Computed values

Crystal	Space group	System	Method	Remark	Result
VO2(M1)	P21/c	-	r²SCAN+U	the magnetic order is undecided	largest site-resolved magnetic moment 0.82 μ_B; saturation magnetic polarisation Js 0.39 T; energy gain of the FM state over the most stable alternative spin configuration 0.0 meV per magnetic atom
spinel CdAl2O4	-	-	r²SCAN	-	mean atomic volume 10.5 Å³/atom
Cs4Hf3O7(O2)	P2_1/m	-	r²SCAN	-	enthalpy of formation -2.66 eV per atom
MoO(SO4)	P4/n	-	r²SCAN+U	the magnetic order is undecided	largest site-resolved magnetic moment 1.63 μ_B; saturation magnetic polarisation Js 0.00 T; energy gain of the FM state over the most stable alternative spin configuration 0.0 meV per magnetic atom
Lu2O2Te	P-3m1	-	r²SCAN	-	mean atomic volume 17.8 Å³/atom
Ta5N6	P63/mcm	-	the Boltzmann equation for a metal (on r²SCAN's electron-phonon coupling, with PBEsol's spin-orbit correction)	-	electron λ_mfp (300 K, r2SCAN, any SOC correction applied) 1.3 nm; ρph(300 K) 156.53 μΩ-cm; line resistivity at 8 nm linewidth and 300 K (square cross-section, r2SCAN with any spin-orbit coupling correction) 132.0 μΩ-cm; electron Drude lifetime τD at room temperature from r2SCAN, with spin–orbit correction if any 3.7 fs; resistivity anisotropy ρ_max/ρ_min (r2SCAN, with any spin-orbit correction) 1.50; electrical resistivity due to phonon scattering at room temperature in the direction of highest conductivity (r²SCAN plus any spin-orbit coupling correction) 121.73 μΩ-cm
SnGeTe2	R3m	-	r²SCAN+rVV10	-	D_calc 6.27 g cm⁻³; formation energy ΔEcp relative to the most competing phases 24 meV atom⁻¹; crystal binding energy relative to isolated atoms 3.29 eV per atom
SeS2	P-3m1	-	HSE06+D3	-	theoretical Eg^dir 1.39 eV; theoretical Eg (with SOC) 1.02 eV; D_calc 4.00 g cm⁻³; formation energy ΔEcp relative to the most competing phases 366 meV atom⁻¹
LiLuMg18Se16S4	P4/mmm	-	r²SCAN with independent particles and G0W0's gap	-	Abbe value 24.8; polarization anisotropy of the absorption onset 0.01 eV; independent-particle electronic dielectric constant 5.22; maximum theoretical power conversion efficiency (PCE) of a solar absorber layer 500 nm thick 0.0 %; abs. coeff. (589 nm) 0.00 per μm
Zn4MnO5	I-4m2	temperature: 300	Boltzmann equation in r²SCAN+U	without scattering by spins	r2SCAN+U direction-averaged lattice thermal conductivity κL at room temperature 29.5 W/m·K; lattice thermal conductivity along the least conductive direction at room temperature (BTE, r2SCAN+U) 25.04 W/m·K; r2SCAN+U Boltzmann-transport phonon thermal conductivity anisotropy factor (highest/lowest direction) at room temperature 1.27
SmY3O6	Ia-3	-	r²SCAN	-	incompressibility 148 GPa
Al2HfS4	P3m1	-	r²SCAN+rVV10	-	enthalpy of formation -1.35 eV per atom
GaAl2BO6	Pna2_1	-	r²SCAN with the gap of HSE06, with independent particles	-	largest principal value of the long-wavelength refractive index n∞ 1.75; oscillator energy in the single-oscillator model of refractive index dispersion 14.1 eV
Bi2O3	R-3c	-	HSE06	-	net spin moment 0.00 μB per atom
ordered ScSe0.25S0.75	Cmmm	-	r²SCAN	-	net spin moment 0.00 μB per atom
MnGe3O8	Cmmm	temperature: 300	HSE06	without scattering by spins	κL along the highest-κL direction (BTE, HSE06, 300 K) 52.76 W/m·K; mean phonon thermal conductivity κph at room temperature for isotopically pure material (Boltzmann transport, HSE06) 42.50 W/m·K; BTE-calculated a-axis lattice thermal conductivity κL at room temperature at the HSE06 level 36.70 W/m·K; lattice contribution to the thermal conductivity along b at room temperature (Boltzmann transport, HSE06 hybrid functional) 32.83 W/m·K; κL along c at room temperature (HSE06, phonon BTE) 52.76 W/m·K